compound & case & theory & Ru-O distance in the transition state (breaking bond) [Å] & magnitude of the transition state's imaginary frequency (rigid slab) [cm-1] & net Bader charge on the adsorbate in the transition state [e] & zero-point correction to the forward barrier [eV] \\
\hline
reaction Ru(acac)2(CO)* → Ru(acac)(CO)* + acac* on Ru(0001) & acac: acetylacetonate & rev-vdW-DF2 & 2.95 & 66 & -1.01 & -0.02 \\